DFT results

non-crystalline InGaZnO$_{4}$ formed by cooling at 3 kelvin per picosecond, O atom (bonded to 3 Ga at 1.86 to 1.88 Å), defect-free, quenched sample 3
functional: LAK on r²SCAN geometries
remark: such values missed their lab check; a learned potential made the glass
¹⁷O quadrupole coupling constant (C_Q): 5.95 MHz

O-covered diamond(100) at 15.8 O atoms/nm², starting from the clean (2×1) symmetric-dimer surface, removal of one surface atom as CO2(g), 1.01 nm² cell
functional: r²SCAN+rVV10
remark: not checked against measurements; a rebuilt layer, which a real surface needn't reach; an upper bound; r2SCAN+rVV10's magnetism here may be an artefact
lowest-energy removal cost among the sites examined, any ligands taken off the surface: 3.66 eV

the aqueous cleavage of the Si-O bond of Si(CH3)2(CH2OC(O)(C(CH3)(=CH2)))-OCH3 by acid hydrolysis with H3O⁺, 3 further explicit waters, etchant at 1 mol/L, associative path
functional: ωB97M-V/C-PCM//B3LYP-D4
remark: this method missed its lab check; the change with temperature is unreliable
log10 of the reaction rate per bond in 1/s from the Eyring equation at 80 °C with 1 M etchant: 1.7
log10 of the reaction rate per bond in 1/s from the Eyring equation at 160 °C with 1 M etchant: 1.8

molybdenum (100) surface, bare before adsorption, with 15.2 × 10¹⁴ Cl atoms/cm² adsorbed, 0.79 nm² cell
functional: r²SCAN+rVV10
remark: a rebuilt layer, which a real surface needn't reach; r2SCAN+rVV10's magnetism here may be an artefact
N$_{broken}$ (back bonds, per cell): 7

amorphous SiBCN network in which 8% of the atoms are hydrogen (simulation cell Si$_{28}$B$_{24}$N$_{54}$C$_{8}$H$_{10}$), reaction Si-C + NH3 → Si-NH2 + H-C of one molecule with one Si-C bond, at one 1.88 Å bond picked as typical, with the attacked Si bonded to 3 N and 1 C, and the leaving C to 1 B and 3 Si at angles of 77°, 99° and 115° to the bond
functional: transition-state theory on r²SCAN+rVV10
remark: not checked against measurements; the glass is a bond-switching model; other bonds change too; this glass's gap and easiest reactions may be those of defects; may be several orders of magnitude too high; the highest of 2 saddles; the H passes by way of another atom; includes the molecule's move from another atom, where it may react more easily; a higher saddle may lie on the way; the search may have missed a lower form; no tunnelling or back reaction
base-10 logarithm of the unimolecular rate constant in s⁻¹ for reaction of the pre-reactive complex at 25 °C: -49.2

adsorbed H$_{2}$O on a bare α-Al$_{2}$O$_{3}$ (0001) surface, coverage 0.73 per nm², intact
functional: RPA+rSE@PBEsol//r²SCAN+rVV10
adsorption energy E$_{ads}$ (negative = exothermic): -1.36 eV

the reaction CHNHC* → CHNC* + H* on Ru(10-11)
functional: r²SCAN+rVV10//rev-vdW-DF2
remark: the same calculation in rev-vdW-DF2 missed its lab check
transition-state energy relative to the adsorbed reactant: 1.12 eV

gaseous TiOBr⁺, singlet, cation of: bromooxotitanium
functional: ωB97X-D3(BJ)
harmonic wavenumber of normal mode 1 of 3 in order of increasing frequency: 210 cm^-1
harmonic wavenumber of normal mode 2 of 3 in order of increasing frequency: 426 cm^-1
harmonic wavenumber of normal mode 3 of 3 in order of increasing frequency: 1197 cm^-1

MgCu4In (F-43m), (111) top surface, current along [10-1], single crystal with fully diffuse surfaces
functional: r²SCAN + a Boltzmann size-effect model
remark: not checked against measurements; its bulk resistivity comes from a calculation that missed its lab check
electrical resistivity at T = 295 K for a square cross-section interconnect line with 5 nm width: 23.0 μΩ·cm
electrical resistivity at T = 295 K for a square cross-section interconnect line with 10 nm width: 16.1 μΩ·cm
electrical resistivity at T = 295 K for a square cross-section interconnect line with 20 nm width: 12.5 μΩ·cm

α-cristobalite SiO$_{2}$(101) at a single-silanol coverage of 4.9 groups/nm², etch step (*O)3TiF + H2O(g) → (*O)2TiF(OH)···*OH (H2O adding across the Ti-O back bond; Ti in place of the reacting Si atom), 1.63 nm² cell
functional: HSE06-D3(BJ)//r²SCAN+rVV10 with a ωB97M-V cluster correction
remark: r2SCAN+rVV10 missed its lab check on barriers
barrier height ΔE‡ above the adsorbed pre-reaction complex: 0.79 eV
energy of the transition state with respect to the infinitely separated reactants: 0.15 eV
reverse activation energy: 0.28 eV

B substitution for Si at the Σ11 (113)[1-10] symmetric tilt GB in fluorite NiSi$_{2}$, one solute atom per 0.72 nm²
functional: r2SCAN meta-GGA
remark: not checked against measurements
free-surface minus interface segregation energy per solute atom (Rice-Wang, negative = embrittling), with the most stable site on either fracture surface: 0.78 eV
areal change in separation energy caused by the solute, for the most favorable site on either fracture surface: 0.17 J m-2
ΔE$_{seg}$,surf vs substitutional site in bulk NiSi$_{2}$, most stable site on either fracture surface, negative if bound: -0.27 eV

amorphous indium gallium zinc oxide with an atomic ratio of In:Ga:Zn = 3:2:1, Zn atom (bonded to 4 O; 3.41 Å from the defect) at interstitial H (charge -1; as H on metal; nearest metals In at 1.7 Å, Zn at 2.8 Å, In at 3.1 Å, Ga at 3.2 Å and Ga at 3.2 Å)
functional: r2SCAN meta-GGA
remark: not checked against measurements; a learned potential made the glass; usually not the lowest form at this charge; without the cell's charged background, about 0.2 eV higher per unit of positive charge; with the core hole its sign may differ
Zn 1s XPS binding energy shift (initial-state approximation) referenced to the mean of all Zn sites in the defect-free film: 0.19 eV
ΔE$_{B}$(Zn 1s, initial state) with respect to the same site in the defect-free cell: -0.06 eV

B-doped Si (Fd-3m, 3.12 at.% substitutional B, 1.5×10²¹ cm⁻³), periodic array of neutral dopants, at the undoped r2SCAN lattice, no spin-orbit coupling
functional: HSE06 on r²SCAN geometries
remark: not checked against measurements
change in VBM energy due to doping, with the host atom cores as reference: 0.186 eV
spectral weight retained by the valence band edge: 99 %
B character at the top of the valence band: 4.3 %
E$_{C}$(doped) − E$_{C}$(undoped) with the host cores aligned: 0.134 eV
fraction of spectral weight preserved at the conduction band edge: 99 %
B contribution to the conduction band minimum: 1.2 %

gas-phase ion-pair formation e⁻ + MoCpH(CO) → MoH(CO)⁺ + Cp⁻ + e⁻
functional: PBE0-D3(BJ)//ωB97X-D3(BJ)
remark: not checked against measurements
0 K thermochemical threshold energy: 9.27 eV

Mn_Mo with an adjacent Se vacancy in freestanding single-layer 2H-MoSe$_{2}$
functional: rev-vdW-DF2
remark: its spin or shape changed in this method; such values missed their lab check
(0/+) donor level above the valence band: -0.18 eV
(0/+) donor level below the conduction band: 1.68 eV
vacuum-referenced (+1/0) charge transition level: -5.72 eV
(-/0) acceptor level above the valence band: 1.18 eV
(-/0) acceptor level below the conduction band: 0.31 eV
vacuum-referenced (0/-1) charge transition level: -4.35 eV

gaseous GeO(OH)2⁻, doublet, anion of: dihydroxooxogermanium
functional: ωB97X-D3(BJ)
zero-point energy E$_{ZP}$: 0.794 eV
lowest harmonic vibrational frequency: 201 cm^-1
maximum harmonic wavenumber ν̃_max: 3860 cm^-1